[RPBE on r2SCAN+rVV10 geometries] short-circuited TiN(111)/Pca2_1-Hf0.5Zr0.5O2(001)/TiN(111) heterostructure with each electrode terminated by its N plane, t = 8 cation layers, ordered alloy, B1 TiN strain-matched to the film, abrupt monodomain model, P = 0 for cubic fluorite, 1/2 excess O per outermost cation at the top interface, P pointing from bottom to top (remark: not checked against measurements; an electrode reconstructed): out-of-plane electric field in the film (negative if it opposes the polarization) = 2.3 MV/cm
[HSE06 hybrid DFT] monoclinic hafnium(IV) oxide (P21/c), Ta_Hf–H_i complex, total magnetic moment 0 μB for q = 0 and 1 μB for q = -1 (remark: such values missed their lab check): relaxation energy (charge 0, from the geometry of charge -1) = 0.90 eV, Huang Rhys factor (charge 0, from the geometry of charge -1) = 19, effective phonon energy (charge 0, along the 0/-1 configuration coordinate) = 41 meV, relaxation energy (charge -1, from the geometry of charge 0) = 0.85 eV, Huang Rhys factor (charge -1, from the geometry of charge 0) = 18, effective phonon energy (charge -1, along the 0/-1 configuration coordinate) = 40 meV
[PBEsol on HSE06 geometries] HfZrO4 (Pc), C on O's site next to Sr on Hf's site, polar orthorhombic phase, Hf and Zr in alternate (001) planes, charge -1, spin 1/2, on the O site with 2 Hf and 1 Zr at a mean 2.11 Å, about C1 symmetry, nucleus: O with 2 Hf at 2.16 to 2.46 Å and 2 Zr at 2.18 to 2.19 Å, 2.65 Å from the atom with the most spin: isotropic ¹⁷O hyperfine coupling a = -13.0 MHz, axial ¹⁷O hyperfine coupling b (A∥ = a + 2b) = -4.74 MHz, quadrupole coupling eQVzz/h of ¹⁷O = 1.05 MHz, net spin on the atom (in its Voronoi cell) = 0.034 electrons
[RPBE on rescaled r2SCAN geometries] HfC (Fm-3m), interstitial F, F takes a site of C and pushes that atom out, under 1 bar each of HF and H2, if no compound forms (remark: not checked against measurements): log10 of the solubility in F atoms per host atom (100 °C) = -47.3, log10 of the solubility in F atoms per host atom (400 °C) = -27.7, log10 of the solubility in F atoms per host atom (800 °C) = -18.6
[r2SCAN meta-GGA] HfN (hafnium(III) nitride) (Fm-3m), tensile axis ∥ [111], all other σij = 0 (remark: past the first instability in r2SCAN): shortest Hf-N distance (among the unstrained crystal's neighbours, at the highest stress) = 2.57 Å, longest Hf-N distance (among the unstrained crystal's neighbours, at the highest stress) = 2.57 Å
[optB88-vdW//rev-vdW-DF2] Ir(CH2CHCH2)3* → Ir(CH2CHCH2)2(CH2CHCH)* + H* on Ir(111) precovered with 3.1 CH2CHCH2/nm², slab cell with a surface area of 1.61 nm² (remark: the same calculation in rev-vdW-DF2 missed its lab check on clean surfaces' barriers; the barrier may be far too high, as the path may not begin at the reactant's lowest pose): activation barrier from the adsorbed reactant = 0.62 eV
[ωB97M-V/SMD//B3LYP-D4] the second transition state in the aqueous cleavage of the Ga-N bond of Ga(NH2)2(NH3)-NHGa(NH2)2(NH3) (a cluster model of GaN) by F⁻, 3 further explicit waters, etchant at 1 mol/L, a path on which the metal first binds the new group; at this point: Ga-N breaks: Ga-N Wiberg bond order (bond to the leaving group) = 0.12, intrinsic atomic orbital charge on the central Ga = 1.21 e, intrinsic atomic orbital charge on the leaving N = -0.99 e
[HSE06 hybrid DFT] an O vacancy with added Se near the interface of amorphous Al2O3 on amorphous InGaZnO4, 0.2 Å into the amorphous InGaZnO4 from interface 1 (remark: one site in one model; the passivant doesn't stay bonded at the defect; its depth differs with its charge): net spin moment (charge state +6) = 0.00 μB, length of the Se atom's shortest bond, to O (charge state +6) = 1.705 Å, intrinsic atomic orbital (IAO) charge of the Se atom (charge state +6) = 1.70 e
[rev-vdW-DF2] bare molybdenum (110) substrate, band of the antisymmetric C-H stretch of CH3 bonded to C (mixed with the C-H stretch of CH bonded to two C and two Mo; one mode per cell) at the reacting site after the step Pt(MeCp)Me3 → Pt(MeCp)Me2* + Me*, 1.1 nm² per periodic cell (remark: other bonds also changed, which the equation doesn't show; the product may have lower forms): mean length of the stretching bonds = 1.103 Å
[r2SCAN meta-GGA] amorphous ternary oxide containing gallium and zinc in a mole ratio of 5 to 1, Ga atom (neighbours O at 1.82, 1.86, 1.90 and 1.94 Å; nearest metal Ga at 2.94 Å; 2.2 Å from the defect) at an O vacancy (charge +2; the missing O was bonded to 3 Ga; nearest metals Ga at 2.2 Å, Ga at 2.3 Å, Ga at 2.4 Å, Ga at 2.9 Å and Ga at 3.3 Å) (remark: not checked against measurements; a learned potential made the glass; without the cell's charged background, about 0.2 eV higher per unit of positive charge; with the core hole its sign may differ): initial-state Ga 1s binding-energy shift (relative to its element's mean in the defect-free film) = 0.51 eV, initial-state Ga 1s binding-energy shift (relative to the same atom without the defect) = 0.81 eV
[rev-vdW-DF2] RuCl(CO)2* fragmentation step giving RuCl(CO)* + CO* on a RuAl(110) slab with an Al/Ru mixed termination: Ru-C distance in the transition state (breaking bond) = 2.32 Å, magnitude of the transition state's imaginary frequency (rigid slab) = 174 cm-1, net Bader charge on the adsorbate in the transition state = -1.91 e, zero-point correction to the forward barrier = -0.01 eV
[CCSD(T)//ωB97X-D3(BJ)] gas-phase ion-pair formation e⁻ + ZnMe(iBu) → Zn(iBu)⁺ + CH3⁻ + e⁻ (remark: not checked against measurements): thermochemical threshold energy at 0 K = 9.84 eV
[DD-r2SCAN] wurtzite gallium mononitride (P63mc), B_Ga–Ca_Ga complex, lowest-energy configuration for each charge state (remark: not checked against measurements): relaxation volume (charge -1, Fermi level at the valence band top) = 2.4 Å³, relaxation volume (charge -1, Fermi level at the conduction band bottom) = -3.6 Å³, slope of the formation energy with tensile biaxial strain in the (001) plane (charge -1, Fermi level at the valence band top) = -130 meV/%, slope of the formation energy with tensile strain under uniaxial stress along [100] (charge -1, Fermi level at the valence band top, minimum over orientations) = -94 meV/%, slope of the formation energy with tensile strain under uniaxial stress along [100] (charge -1, Fermi level at the valence band top, maximum over orientations) = 56 meV/%
[rev-vdW-DF2] supported Ru_2 cluster on bare InP(110), lowest-energy structure found, surface reactions included (remark: the same calculation in r2SCAN+rVV10 missed its lab check; may include a change of the surface itself; an atom lies within the surface; it reacts with the surface, and a lower structure may well be missing): binding energy per atom against isolated adatoms (positive if bound) = 0.02 eV
[r2SCAN+rVV10] Sb_4/F-TiN(111) (full F layer on the next N sites), most stable configuration found, no reaction with the surface (remark: this method missed its lab check; an idealized termination): binding energy per atom against free atoms (positive if bound) = 2.38 eV, energy to split into adsorbed clusters of 2 and 2 atoms = 3.32 eV
[LC-ωPBE-D3(BJ)/SMD//B3LYP-D4] oxidation of the Si-H bond of Si(OSiH3)(SiH3)2-H by ClO⁻ in aqueous solution, Si(OSiH3)(SiH3)2-H modelling native SiOx on Si, reactants plus 3 explicit H2O, etchant conc. 1 M, multistep oxidative route (remark: this method missed its lab check; only the oxidant's O transfer was searched, and its Cl transfer may be much faster): Gibbs energy barrier at 25 °C (largest rise from the reactants or any minimum reached first) = 84.6 kJ/mol, log10 of the Eyring rate per bond in s⁻¹ (25 °C, 1 mol/L of etchant) = -2.0
[r2SCAN with semicore states] amorphous 1:4:1 indium-gallium-zinc oxide, O atom (bonded to 3 Ga at 1.84 to 1.90 Å), quenched sample no. 3, free of defects (remark: such values missed their lab check; a learned potential made the glass; the sign means little, as η is near 1): quadrupole coupling C_Q of ¹⁷O = 4.95 MHz
[r2SCAN-D4/SMD//B3LYP-D4] aqueous oxidation of the Si-Si bond of SiH-Si at a corner of a ten-atom cage cut from silicon and capped with H, as on a (111) face (a cluster model of silicon) by H2SO5, 3 extra waters included explicitly, relative to the preassociated etchant at 1 M, single-step oxidation path (remark: this method missed its lab check; the change with temperature is unreliable): log10 of the Eyring rate per bond in s⁻¹ (80 °C, 1 mol/L of preassociated etchant) = -2.9, log10 of the Eyring rate per bond in s⁻¹ (130 °C, 1 mol/L of preassociated etchant) = -2.1
[HSE06 hybrid DFT] nitrogen-vacancy–fluorine complex near the interface of Al2SiO5-capped GaN(0001), 1.5 Å into the GaN from its (0001) gallium-face interface with Al2SiO5 (interface 1) (remark: one site in one model; the defect moves or rebonds away from this site; includes a wider rearrangement of the stack; not checked against measurements): binding energy (positive if bound) relative to a free F atom (charge +2 before and after) = 4.08 eV, binding energy (positive if bound) relative to a free F atom (Fermi level at the VBM of GaN) = 1.40 eV, binding energy (positive if bound) relative to a free F atom (Fermi level at mid-gap of GaN) = 3.00 eV
[r2SCAN meta-GGA] amorphous ternary oxide containing gallium and zinc in a mole ratio of 1 to 1, O atom (of those within 4 Å) whose 1s level changes most at an O vacancy (charge +2) (remark: such values missed their lab check; a learned potential made the glass; most sites include a lasting rearrangement of the glass): size of the quadrupole coupling C_Q of ¹⁷O (mean over the 5 sites where it's bonded to 3 Ga) = 5.75 MHz, size of the quadrupole coupling C_Q of ¹⁷O (mean over the 5 sites where it's bonded to 3 Ga and 1 Zn) = 2.86 MHz, size of the quadrupole coupling C_Q of ¹⁷O (mean over the 7 sites where it's bonded to 1 Ga and 2 Zn) = 4.75 MHz
[r2SCAN on HSE06 geometries] A-lanthanum sesquioxide, Y_La–H_i complex, charge 0, spin 1/2, about Cs symmetry, nucleus: O with 4 La at 2.35 to 2.43 Å and 1 H at 2.48 Å, 2.48 Å from the atom with the most spin (remark: this charge is never the stable one): quadrupole coupling eQVzz/h of ¹⁷O = -0.33 MHz, net spin on the atom (in its Voronoi cell) = 0.054 electrons
[r2SCAN meta-GGA] Si dangling bond (backed by three O) with added F near the interface of nitrided SiO2 on Si(110), a-SiO2 side of interface 1, d = 6.1 Å (remark: one site in one model; the site was built around H, so may be tight; a lower structure may be missing; not checked against measurements): passivation reaction energy (negative if exothermic) exchanging atoms with F2 molecules (Fermi level at mid-gap of Si) = -6.19 eV, passivation reaction energy (negative if exothermic) from HF, releasing 1/2 H2 (Fermi level at mid-gap of Si) = -3.37 eV
[r2SCAN meta-GGA] an N dangling bond (backed by two Si and one Ga) near the interface of Si3N4 on the polar faces of GaN, 1.3 Å into the amorphous Si3N4 from interface 1, the Ga face, (0001), of GaN against Si3N4 (remark: one site in one model; the carrier is trapped on other atoms nearby; involves a charge at which the stack's own anions bond to each other; the same calculation in HSE06 missed its lab check): effective correlation energy U (charge 0) = 0.35 eV
[r2SCAN meta-GGA] amorphous ternary oxide containing indium and gallium in a mole ratio of 1 to 5, O atom (bonded to 3 Ga; 3.18 Å from the defect) at interstitial H (charge -1; as H on metal; nearest metals Ga at 1.5 Å, In at 2.5 Å, Ga at 2.8 Å, Ga at 2.9 Å and Ga at 3.2 Å) (remark: such values missed their lab check; a learned potential made the glass; usually not the lowest form at this charge): quadrupole coupling C_Q of ¹⁷O = 5.28 MHz, field-gradient asymmetry η = 0.39